Calculated properties

Task: estimate the DFT (r2SCAN) result for Ta₃Sb₅O₁₆ (space group P-1).
Answer: energy above competing phases 3 meV/atom

Task: estimate the DFT (r2SCAN) result for YNi6Si6 (space group P-4b2).
Answer: energy above competing phases -33 meV/atom and states at Fermi level 0.27 per eV per atom

Task: estimate the DFT (r2SCAN) result for PbZn₇Al₁₆O₃₂ (space group P-43m) (remark: with spin-orbit coupling).
Answer: energy above competing phases 51 meV/atom

Task: estimate the DFT (r2SCAN) result for Sn₅TaO₈ (space group P-4b2) (remark: with spin-orbit coupling).
Answer: energy above competing phases 134 meV/atom

Q: What does DFT (r2SCAN) give for CsKLa₂Th₂Ti₂O₁₂ (space group Pmma)?
A: The energy above competing phases is 44 meV/atom.

Q: What does DFT (r2SCAN) give for Pd₄Sb (space group C2/m)?
A: The energy above competing phases is 30 meV/atom and the states at Fermi level is 0.39 per eV per atom.

Task: estimate the r²SCAN+rVV10 result for LaBiO₂Te (space group I4mm) (remark: with spin-orbit coupling).
Answer: energy above competing phases 72 meV/atom

Q: What does r²SCAN+rVV10 give for As₆S₅ (space group P1)?
A: The energy above competing phases is 22 meV/atom.

Task: estimate the DFT (r2SCAN) result for KBa₃Sr₄Ir₄Ta₄O₂₄ (space group P-43m).
Answer: energy above competing phases 26 meV/atom and states at Fermi level 0.34 per eV per atom

Task: estimate the r²SCAN+rVV10 result for PtInTe₄ (space group P2/m).
Answer: energy above competing phases 45 meV/atom and states at Fermi level 0.32 per eV per atom

Task: estimate the r²SCAN+rVV10 result for ordered Hg₀.₂₅Cd₀.₇₅ (space group P-3m1) (remark: with spin-orbit coupling).
Answer: energy above competing phases 40 meV/atom

Q: What does DFT (r2SCAN) give for CsNaCa2Re2O10 (space group P4/nmm)?
A: The energy above competing phases is 13 meV/atom.

Task: estimate the DFT (r2SCAN) result for BaV₂WO₆ (space group Amm2) (remark: with spin-orbit coupling).
Answer: energy above competing phases 32 meV/atom

Task: estimate the DFT (r2SCAN) result for Hf₉C₄N₆ (space group P-1).
Answer: energy above competing phases 27 meV/atom and cohesive energy 7.70 eV/atom

Q: What does DFT (r2SCAN) give for Te20O41 (space group P1)?
A: The energy above competing phases is 22 meV/atom and the cohesive energy is 3.68 eV/atom.

Q: What does DFT (r2SCAN) give for Fe₂Co₄NiAl₃ (space group R-3m)?
A: The energy above competing phases is 2 meV/atom and the states at Fermi level is 0.17 per eV per atom.

Q: What does DFT (r2SCAN) give for CuBe₃AlO₅ (space group R3m)?
A: The energy above competing phases is 11 meV/atom and the cohesive energy is 6.00 eV/atom.

Q: What does DFT (r2SCAN) give for Al5Zr16N12 (space group Pmma)?
A: The energy above competing phases is 36 meV/atom and the states at Fermi level is 0.34 per eV per atom.

Q: What does hybrid DFT (HSE06) give for PbMn13SeS13 (space group R3)?
A: The energy above competing phases is 81 meV/atom.

Task: estimate the DFT (r2SCAN) result for Pt₂AuAl (space group P4/mmm).
Answer: energy above competing phases 22 meV/atom and states at Fermi level 0.24 per eV per atom

Task: estimate the DFT (r2SCAN) result for Li₃In₃Ga₂Nb₄O₈ (space group P-3).
Answer: energy above competing phases 26 meV/atom

Task: estimate the DFT (r2SCAN) result for Sn₃VMo₃SbO₁₆ (space group Pm).
Answer: energy above competing phases 91 meV/atom

Q: What does DFT (r2SCAN) give for Sr₉Pb₃Ir₈O₃₆ (space group R3) (remark: with spin-orbit coupling)?
A: The energy above competing phases is 69 meV/atom.

Q: What does DFT (r2SCAN) give for Pa3Si (space group I4/mmm) (remark: with spin-orbit coupling)?
A: The energy above competing phases is 54 meV/atom.